Simulation summary

Crystal, Symmetry, Case, Theory, Remark, Result
tetragonal ordered Cd0.8Zn0.2O, I4, -, MACE-MPA-0 (machine-learned potential), -, bulk modulus 121 GPa
triclinic Ga4In2N2Sb3As, P1, -, PET-OMAD-S (machine-learned potential), -, enthalpy of formation -0.08 eV/atom
monoclinic ordered Zn0.5Hg0.5Se, Cm, -1% strain applied along the [001] axis, DFT (r2SCAN), without LO-TO splitting, highest-frequency Γ mode without LO–TO splitting 208 cm^-1
monoclinic Ba4Se3SI4, C2, -, DFT (PBEsol), doubtful, electron effective mass m* 0.57 m₀